DFT results

solid Fe(C17H29)(P5) (C17H29 has SMILES CC(C)(C)c1cc(C(C)(C)C)[c-](C(C)(C)C)c1), molecular crystal, space group P21/c, 4 formula units per primitive cell | rev-vdW-DF2 | mean Fe–P bond distance: 2.374 Å | mean Fe–C bond distance: 2.096 Å | minimum intermolecular P–H distance: 2.82 Å | shortest intermolecular H···H distance: 2.26 Å | minimum intermolecular C–H distance: 2.93 Å